DFT results

- In2Al3P2As3 in R3m: DFT (r2SCAN) length of lattice vector a 4.073 Å, c 50.02 Å, ρ_calc 4.140 g/cc, mean distance to the closest neighbouring atom 2.453 Å
- rhombohedral MgZnNI in R3m: PBE+D3 volume per atom 17 Å³/atom
- cubic Mg2SiO4 in Fd-3m: PBE+D3 (remark: doubtful: it includes the strain energy of another functional's geometry) E − E(Pnma) 54.72 meV atom⁻¹
- monoclinic TaNb5AsP5 in Cm, +2.25% equibiaxial strain in (010): DFT (PBEsol) E_strained − E_unstrained 15.39 meV atom⁻¹, ⟨σ_∥⟩ (tension positive) 6.846 GPa